DFT results

* MgCrSi2O6 (P21/c): r2SCAN+U Mg-site V_zz -3.48 ×10²¹ V/m², magnesium electric field gradient (EFG) asymmetry parameter 0.36, unsigned quadrupole coupling constant (QCC) of Mg 16.7 MHz, highest-frequency Mg NQR line 4.90 MHz, Cr-site V_zz -6.74 ×10²¹ V/m², chromium electric field gradient (EFG) asymmetry parameter 0.10
* CuZnAl (Imm2): DFT-r2SCAN Cu-site V_zz -1.64 ×10²¹ V/m², copper electric field gradient (EFG) asymmetry parameter 0.72, unsigned quadrupole coupling constant (QCC) of Cu 8.71 MHz, highest-frequency Cu NQR line 4.72 MHz, Zn-site V_zz -2.99 ×10²¹ V/m², zinc electric field gradient (EFG) asymmetry parameter 0.67
* La2MgNiO6 (lanthanum magnesium nickel oxide) (C2/m): r2SCAN+U La-site V_zz -6.29 ×10²¹ V/m², lanthanum electric field gradient (EFG) asymmetry parameter 0.81, unsigned quadrupole coupling constant (QCC) of La 31.3 MHz, highest-frequency La NQR line 6.24 MHz, Mg-site V_zz 0.176 ×10²¹ V/m², magnesium electric field gradient (EFG) asymmetry parameter 0.35
* Y6Pt13Ga4 (Im-3m): DFT-r2SCAN Y-site V_zz 3.53 ×10²¹ V/m², yttrium electric field gradient (EFG) asymmetry parameter 0.00, Ga-site V_zz 13.2 ×10²¹ V/m², gallium electric field gradient (EFG) asymmetry parameter 0.00, unsigned quadrupole coupling constant (QCC) of Ga 54.8 MHz, highest-frequency Ga NQR line 27.4 MHz